{"formula": "CaAuAs", "sg": "P-6m2, No. 187", "case": "(11-20) facet, 19.5 Å thin film", "xc": "HSE12s", "electronic DOS in a window of about ±0.2 eV centered on the Fermi energy [states/eV per atom]": 0.180}
{"formula": "Sc3Pt2Ag3", "sg": "P31m", "case": "neutral N interstitial, 24-atom cell", "xc": "HSE06", "electronic DOS in a window of about ±0.4 eV centered on the Fermi energy [states/eV per atom]": 0.410}
{"formula": "TiTa4Mo5", "sg": "P4/mmm", "xc": "r2SCAN+D3(BJ)-ATM", "electronic DOS in a window of about ±0.2 eV centered on the Fermi energy [states/eV per atom]": 0.895}
{"formula": "Ca2Pt4Ga3Al", "sg": "P-4m2, No. 115", "case": "neutral calcium vacancy defect (Vac_Ca), 30-atom host supercell, chemical potentials taken from the elemental phases", "xc": "PBEsol", "E_f [eV]": 3.4}
{"formula": "HfZrIrW3", "sg": "R3m, No. 160", "xc": "optB88-vdW", "average volume per atom [Å3/atom]": 18}
{"formula": "InCdTiCl6", "sg": "P312, No. 149", "case": "(11-20) facet, 6.6 Å thin film", "xc": "HSEsol", "CBM depth below vacuum [eV]": 3.5}
{"formula": "Pd6NiAg", "sg": "P4/mmm", "case": "neutral Pd-on-Ag antisite, 32-atom cell, from the pure elements", "xc": "PBEsol", "E_f [eV]": 0.0}
{"formula": "Mg9LaSc2", "sg": "C2/m, No. 12", "xc": "BEEF-vdW", "electronic DOS in a window of about ±0.4 eV centered on the Fermi energy [states/eV per atom]": 0.934}
{"formula": "Zr4SnC2Se", "sg": "P-6m2, No. 187", "case": "neutral zirconium vacancy defect (Vac_Zr) (site 2 of 2), 32-atom simulation cell", "xc": "optB86b-vdW", "remark": "doubtful", "electronic DOS in a window of about ±0.4 eV centered on the Fermi energy [states/eV per atom]": 0.296}
{"formula": "ScAuOSe", "sg": "P2_1, No. 4", "case": "neutral gold vacancy defect (Vac_Au) (2-fold site), 32-atom host supercell, chemical potentials taken from the elemental phases", "xc": "r2SCAN+D3(BJ)-ATM", "remark": "doubtful: it includes the strain energy of another functional's geometry", "E_f [eV]": 0.9}
{"formula": "Mo3RuN4", "sg": "P-6m2, No. 187", "case": "manganese-on-molybdenum substitution (Mn_Mo) (site 4 of 4), with 5.56% manganese", "xc": "HSE06", "largest local spin magnetic moment μ_spin [Bohr magnetons]": 3.868}
{"formula": "SrZn2InGa", "sg": "I4mm", "case": "neutral Zn vacancy, 25-atom cell, from the pure elements", "xc": "SOGGA", "remark": "doubtful: it includes the strain energy of another functional's geometry", "E_f [eV]": 1.0}
{"formula": "Y3AgZn2", "sg": "P4/mmm, No. 123", "case": "(101) facet, 6.7 Å thin film", "xc": "HSE06", "electron work function [eV]": 3.3}
{"formula": "Mg14MnBi", "sg": "P-6m2", "case": "neutral Mg vacancy (next to 12 Mg), 32-atom cell", "xc": "r2SCAN", "electronic DOS in a window of about ±0.4 eV centered on the Fermi energy [states/eV per atom]": 0.435, "electron spin polarization in an energy window around E_F [%]": -11.85, "total spin magnetic moment of the cell [Bohr magnetons]": 7.86, "largest local spin magnetic moment μ_spin [Bohr magnetons]": 4.378}
{"formula": "Ti5Te", "sg": "Cmmm, No. 65", "case": "neutral titanium vacancy defect (Vac_Ti) (site 3 of 3), 36-atom host supercell, Ti-rich regime", "xc": "r2SCAN", "E_f [eV]": 1.9}
{"formula": "Ni4CuAl3", "sg": "P4/mmm, No. 123", "case": "(110) facet, 6.1 Å thin film", "xc": "LDA", "electronic DOS in a window of about ±0.2 eV centered on the Fermi energy [states/eV per atom]": 0.572}